optB88-vdW//r²SCAN+rVV10 gives a full inhibitor layer of CF3COOH (bound by CF3COOH → C2O2F3* + ½ H2) on Cu(111) (clean surface) (1.48 nm² cell, 6.1 molecules per nm²) (remark: r2SCAN+rVV10 missed its lab check on layers' densities and losses) a mean per-molecule reaction energy (ΔE) of -0.83 eV and a re-adsorption reaction energy of the least strongly bound molecule of -0.85 eV. RPBE//r²SCAN+rVV10 gives a full inhibitor layer of butanethiol (bound by BuSH → C4H9S* + ½ H2) on clean TiN(100) (1.78 nm² cell, 5.6 molecules per nm²) (remark: r2SCAN+rVV10 missed its lab check on layers' densities and losses; its electronic state is in doubt) a mean per-molecule reaction energy (ΔE) of 0.09 eV and a re-adsorption reaction energy of the least strongly bound molecule of 1.21 eV.